Simulation summary

compound & theory & Ir-I distance in the transition state (breaking bond) [Å] & magnitude of the transition state's imaginary frequency (rigid slab) [cm-1] & net Bader charge on the adsorbate in the transition state [e] & zero-point correction to the forward barrier [eV] \\
\hline
IrI₃(a) → IrI₂(a) + I(a) on the Ir(111) facet & rev-vdW-DF2 & 3.22 & 20 & 0.02 & -0.01 \\
the reaction IrI2* → IrI* + I* on Al/Ir-terminated IrAl(110) & rev-vdW-DF2 & 3.33 & 22 & -1.41 & -0.01 \\